DFT results

* Te2Se in P2/c: HSE06 theoretical min. direct gap 1.47 eV
* Mo2Si2O7 in C2/m: r2SCANh largest local moment 1.71 μ_B, net magnetization 0.00 T
* GeLi2O8V2 in P-4, (001) facet: r2SCAN (remark: may be polar) surface formation energy 2.13 J m⁻²
* O3SZr2 in Pcca: r2SCAN compression modulus 184 GPa
* iron rhodium oxide (FeRh3O6) in R3: r2SCAN+U enthalpy of formation -1.14 eV/atom
* Ag3Ge4P6Sn in Fmm2: HSE06 theoretical electronic band gap 0.65 eV
* kesterite-type Cu2SiTe4Zn, temperature: 300: Boltzmann equation in r2SCAN mean κ_lat at room temperature obtained by solving the phonon Boltzmann equation with r2SCAN force constants 7.79 W/(m·K), κ_lat along the lowest-conductivity axis (T = 300 K, BTE, r²SCAN) 7.74 W/(m·K), highest-to-lowest directional ratio of lattice thermal conductivity κl at room temperature obtained by solving the BTE with r2SCAN force constants 1.01, average phonon broadening relative to mode frequency at room temperature from the BTE with the r2SCAN functional 1.14 %, off-diagonal share of the lattice thermal conductivity at room temperature from r2SCAN Boltzmann transport 1.03 %
* niobium tungsten silicide (Nb4WSi3) in I4/mcm, (411) facet: r2SCAN surface formation energy 2.51 J m⁻²
* cesium tin oxide (Cs4SnO4) in P-43n: HSE06 theoretical min. direct gap 4.37 eV, theoretical Eg^SOC 4.36 eV
* Al4Ge12Na4Si7 in I-43m: r2SCAN shear modulus 37 GPa, elastic modulus (E) 93 GPa
* calcite-type AlBO3 in R-3c: HSE06 magnetic moment 0.00 Bohr magnetons per atom
* Pd5Au7 intermetallic in Cmmm: r2SCAN density 16.15 g cm⁻³, atomisation energy per atom 3.81 eV/atom, electronic density of states at the Fermi level N(EF) 0.32 per eV per atom